DFT results

WC run on YMn3Al4O12 (space group Im-3), Pb substituting for Mn, 1 in 6 (remark: not the ground state; doubtful: it includes the strain energy of another functional's geometry) finished: substitution energy = 3.52 eV
GAM run on Sc6IrTe2 (space group P31m), Pb substituting for Ir, 1 in 6 (remark: doubtful: it includes the strain energy of another functional's geometry) finished: substitution energy = 1.42 eV
hybrid DFT (HSE06) run on triclinic In4Al3P6Sb (space group P1, triclinic), Ge_P (site 1 of 6), 1-in-12 replacement (remark: doubtful: it includes the strain energy of another functional's geometry) finished: substitution energy = 2.03 eV
hybrid DFT (HSE06) run on monoclinic In6P3AsSb2 (space group Pm, monoclinic), Se_P (site 2 of 3), 1-in-6 replacement (remark: doubtful: it includes the strain energy of another functional's geometry) finished: substitution energy = -0.04 eV
LAK run on trigonal Ti6CO2 (space group P-31m, trigonal), N_O, 1-in-6 replacement (remark: doubtful: it includes the strain energy of another functional's geometry) finished: substitution energy = 1.87 eV
mBEEF run on Ta2VO6 (space group P42/mnm), W substituting for Ta, 1 in 8 (remark: not the ground state; doubtful: it includes the strain energy of another functional's geometry) finished: substitution energy = 3.65 eV
r2SCAN+rVV10 run on MoSi2-type Au2Al, Fe_Al, 1-in-9 replacement finished: substitution energy = 1.00 eV
DFT (r2SCAN) run on Zr2TiIr2In3 (space group Amm2), Nb substituting for Zr, 1 in 6 finished: substitution energy = 1.21 eV
hybrid DFT (HSE06) run on cubic strontium scandate (SrSc2O4) (space group Fd-3m, cubic), Cd_Sc, 1-in-8 replacement finished: substitution energy = 8.78 eV
DFT (r2SCAN) run on Sr2MnNi3Ge4 (space group C222), Zn substituting for Ni (5-fold site), 1 in 9 finished: substitution energy = 0.26 eV
DFT (r2SCAN) run on HfZrCN (space group P4mm), Nb substituting for Zr (next to 2 C and 4 N), 1 in 12 finished: substitution energy = 1.43 eV
DFT (r2SCAN) run on hexagonal Ru2B3 (space group P6_3/mmc, hexagonal), Nb_Ru, 1-in-16 replacement finished: substitution energy = 0.46 eV